When NH adlayer on the Si-terminated NbSi2 (10-12) facet (slab area 1.53 × 10⁻¹⁴ cm² per cell) is calculated with optB88-vdW//rev-vdW-DF2 (remark: not checked against measurements; the surface itself rearranges), the E_form per adsorbate (mean, 16.3 nm⁻², reference states NH3(g), H2(g)) is -0.48 eV and the E_form per adsorbate (mean, 17.6 nm⁻², reference states NH3(g), H2(g)) is -0.34 eV. We ran HSE06 ΔSCF on an O atom (bonded to 2 Si at 1.59 to 1.62 Å with an angle of 128°; 2.4 Å into the amorphous SiO2 from the Si/SiO2 interface at the channel's upper face) in a stack of Si(001)/SiO2/Al2O3 stack (remark: atoms' shifts narrowly missed their lab check; one small model of the interface) and found that its O 1s core-level shift relative to the mean binding energy inside the amorphous SiO2 on the channel's top face is -0.20 eV. We ran r2SCAN+rVV10 on a ferroelectric o-phase (Pca21) Hf0.5Zr0.5O2 (111) layer between two grounded Ru (0001) contacts (6 cation planes thick, ordered alloy, hcp Ru strained to fit the film, abrupt single-domain model, polarization counted from cubic fluorite, with Y in place of all the outermost cations and 1/2 O removed for each outermost cation at its top interface, polarized toward the top interface, planes counted from the interface that the polarization points away from) (remark: not checked against measurements) and found that its cation–anion polar displacement along the film normal in cation plane 1 is 0.16 angstrom, its cation–anion polar displacement along the film normal in cation plane 2 is 0.18 angstrom, its cation–anion polar displacement along the film normal in cation plane 3 is 0.18 angstrom, its cation–anion polar displacement along the film normal in cation plane 4 is 0.17 angstrom and its cation–anion polar displacement along the film normal in cation plane 5 is 0.19 angstrom. When the breakup of surface-bound ScCl2 into an adsorbed ScCl fragment and one chlorine adatom on the scandium/silicon-terminated (010) face of ScSi (c the shortest axis, b the longest) is calculated with harmonic transition-state theory on RPBE//rev-vdW-DF2 (remark: the program warned about an electronic state; no saddle was found on the path), the log10 of the forward rate constant in s⁻¹ at 200 °C is 3.3, the log10 of the forward rate constant in s⁻¹ at 300 °C is 5.1, the log10 of the forward rate constant in s⁻¹ at 400 °C is 6.4 and the log₁₀(k_−1/s⁻¹), reverse step, per site with θ = 1 for each reacting adsorbate, T = 300 °C is 11.8. When the aqueous conversion of [Mn(H3SiO4)(H2O)5]⁺ (octahedral, sextet, ligand bound by 1 O, protonated at O ×3) to [Mn(H3SiO4)(H2O)6]⁺ (pentagonal bipyramidal, sextet, ligand bound by 1 O, protonated at O ×3) (balanced by liquid water; ligand, in any protonation state: silicate) is calculated with LC-ωPBE-D3(BJ)/SMD//B3LYP-D4 with no outer waters (remark: not checked against measurements), the standard Gibbs energy change at 25 °C is 31.1 kJ mol⁻¹. When the vapor-phase oxidative addition (OA) step Ru(C6H6) + H2 → RuH2(C6H6) is calculated with ωB97M-V//ωB97X-D3(BJ) (ωB97X-V for some structures) (remark: this method missed its lab check on activation energies; DFT didn't confirm the whole path), the enthalpy of the transition state at 298 K relative to the separated reactants for step 2 of 2 on the triplet pathway is -53.4 kJ mol⁻¹. When an O atom (bonded to 1 Ga and 2 Zn at 1.82 to 1.94 Å) in amorphous InGaZnO4 with a low mass density of 5.24 g cm⁻³ (non-defective cell, melt-quench realization 7) is calculated with HSE06 on r2SCAN geometries (remark: such values missed their lab check; a learned potential made the glass), the electric quadrupole coupling constant C_Q of the O-17 nucleus is 4.56 MHz. We ran RPBE-D3//r2SCAN+rVV10 on benzaldehyde adsorbed on diamond(100)-(2×1), with one H on each dimer atom (non-dissociative adsorption, θ = 0.99 nm⁻²) (remark: not checked against measurements) and found that its electronic adsorption energy ΔE_ads, exothermic negative is -0.50 eV. When Pd on Si's site in α-quartz SiO2 in P3221 (net spin 1 μB at charge +1 and 2 μB at charge 0) is calculated with r2SCAN (remark: the spin is unsure; a lower state was found; from an extrapolated curve; such barriers missed their lab check, and real ones can be far lower), the classical hole capture barrier at charge 0 from the configuration coordinate diagram is 0.05 eV and the E_b (Marcus), hole capture, q = 0 is 0.06 eV. We ran r2SCAN on Sm-doped m-Hf0.5Zr0.5O2 (P21/c), 12.5 cat% Sm, with 3.12% compensating O vacancies (fully relaxed, single Hf14Zr14Sm4O62 SQS) (remark: not checked against measurements) and found that its shortest axis of the pseudocubic unit cell is 5.191 angstrom, its second-longest pseudocubic lattice parameter is 5.243 angstrom and its longest pseudocubic lattice constant is 5.348 angstrom. We ran RPBE//rev-vdW-DF2 on chlorine loss from adsorbed CH3Cl (CH3Cl* → CH3* + Cl*) on the Ni/Si-terminated NiSi(010) slab with bulk axes b < a < c (remark: the reactant is unbound in this method, so this means little) and found that its E_a from the adsorbed reactant is 0.69 eV. When a vacancy on O's site in beta-Ga2O3 in C2/m (threefold (two octahedral Ga neighbors) O site, neutral) is calculated with PBEsol (partly with r2SCAN force constants) + T-matrix (remark: not checked against measurements; a lower structure may have been missed; this charge state may not be the stable one), the resonance frequency for phonon scattering is 1.3 THz. When a 3-atom Ta cluster on bare β-Mo2N(001) is calculated with PBEsol (remark: the same calculation in r2SCAN+rVV10 missed its lab check; reactions weren't searched for, so a lower one may exist), the energy of the surface-bond-breaking configuration relative to the lowest-energy intact configuration is -0.96 eV. We ran CCSD(T)//ωB97X-D3(BJ) on NH2⁻ formation from gaseous WCl(NH2) by electron-induced ion-pair dissociation, leaving WCl⁺ (remark: not checked against measurements; a ground state's spin is unsure) and found that its thermochemical threshold E_th(0 K) is 11.37 eV. When the reaction MoO2(acac)2 → MoO2(acac)* + acac* (MoO2(acac)2 = bis(acetylacetonato)dioxomolybdenum) on amorphous TiO2 with 4.1 OH per nm² (1.46 nm² cell, gas at 10 Pa) is calculated with transition-state theory on optB88-vdW//r2SCAN+rVV10 (remark: r2SCAN+rVV10 missed its lab check on sticking probabilities; a higher saddle may lie on the way; a lower, reacted state exists; an unconfirmed saddle; an upper limit; crowded by its periodic images; one patch of a glass that a learned potential made; the product can fall back, so it assumes a further step that takes 1 s), the common logarithm of the net per-site reaction rate in s⁻¹ at 150 °C, competition from other reactions ignored is 2.2, the common logarithm of the net per-site reaction rate in s⁻¹ at 250 °C, competition from other reactions ignored is 1.5, the common logarithm of the net per-site reaction rate in s⁻¹ at 350 °C, competition from other reactions ignored is -1.0 and the common logarithm of the net per-site reaction rate in s⁻¹ at 450 °C, competition from other reactions ignored is -3.3. When Y+V co-substituted ZrO2 with the tetragonal P42/nmc structure (cation-site fractions: 9.38% Y, 9.38% V) (fully relaxed, single Zr26Y3V3O64 SQS) is calculated with LDA (remark: not checked against measurements), the shortest axis of the pseudocubic unit cell is 5.044 angstrom, the second-longest pseudocubic lattice parameter is 5.072 angstrom and the longest pseudocubic lattice constant is 5.120 angstrom. We ran r2SCAN+rVV10 on the etch step *WCl + *Cl → WCl2(g) (the W is an adatom, and takes Cl from the terrace) on W(110) with 0.9 Cl/nm² on the terrace (periodic surface cell, 1.13 nm² in area) (remark: not checked against measurements) and found that its reaction energy excluding product desorption is 0.02 eV. When aqueous [Ge(C2O4)2(H2O)2] (octahedral, singlet, ligand bound by 4 carboxyl O; ligand, in any protonation state: oxalate) is calculated with ωB97M-V/SMD//B3LYP-D4 with no outer waters, the E_HOMO is -10.692 eV, the lowest unoccupied molecular orbital (LUMO) energy (state may be diffuse) is 0.344 eV, the ΔE_solv (continuum model) is -276.1 kJ mol⁻¹ and the dipole moment is 21.34 D. When gaseous MgCl(OMe)⁺ (doublet, cation of: chloro(methoxo)magnesium) is calculated with ωB97X-D3(BJ), the Hirshfeld charge on Mg is 0.93 e, the Hirshfeld charge on Cl is -0.27 e, the Hirshfeld partial charge on the methoxido ligand is 0.35 e, the Hirshfeld spin population on the Mg atom is 0.02, the Hirshfeld spin population on the Cl atom is 0.00 and the Hirshfeld spin density on the methoxy group is 0.98. We ran HSE06 on S-decorated O vacancy near the interface of amorphous Al2O3 on amorphous InGaZn4O7 (within non-crystalline Al2O3, 0.2 Å from interface no. 1) (remark: one site in one model) and found that its net spin moment of the cell at charge +2 is 0.00 μB, its length of the shortest bond formed by the S atom, with O, charge state +2 is 1.665 angstrom and its intrinsic atomic orbital (IAO) partial charge of S in charge state +2 is 0.14 e. When wurtzite AlN alloyed with Ca and Hf at 4.17% and 4.17% of the cation sites, respectively (unstressed single-domain crystal, disorder represented by a single Al44Ca2Hf2N48 quasirandom cell) is calculated with r2SCAN (remark: not checked against measurements), the piezoelectric modulus e33 is 1.67 C/m², the piezoelectric modulus e31 is -0.60 C/m², the piezoelectric modulus e15 is -0.31 C/m² and the e31,f is -1.18 C/m². When the reaction O-H* + Zr(NMe2)4 → O-Zr(NMe2)3* + HNMe2 (first ligand exchange) on hydroxylated monoclinic HfO2(-111) with 2.3 terminal and 2.3 bridging OH/nm² (slab model with a 1.31 nm² lateral cell) is calculated with rev-vdW-DF2//r2SCAN+rVV10 (remark: r2SCAN+rVV10 missed its lab check on barriers; includes a rearrangement after desorption), the max(E_j − E_i) over all states i and later states j of the reaction path, including the desorbed state is 0.03 eV. We ran r2SCAN (VASP) on Al solute atom at an Ga lattice site, coherent TB on (111), in gallium monophosphide in F-43m (rotational twin, defect charge q = 0) and found that its Q_Bader(Al), site nearest the fault plane is 2.1 e, its closest aluminum–phosphorus contact at the position nearest the plane of the fault is 2.365 angstrom, its distance of the Al atom from its nominal position when occupying the site nearest the fault plane is 0.01 angstrom, its Bader charge of Al far from the fault is 2.1 e, its d_min(Al–P) far from the fault is 2.363 angstrom and its off-center displacement of Al far from the fault is 0.00 angstrom. We ran RPBE//rev-vdW-DF2 on CC(O)CHC(C)O* dissociation into CC(O)CHCO* and C* on Mo(111) (remark: not checked against measurements) and found that its reaction energy for separately adsorbed reactants and products is -0.33 eV.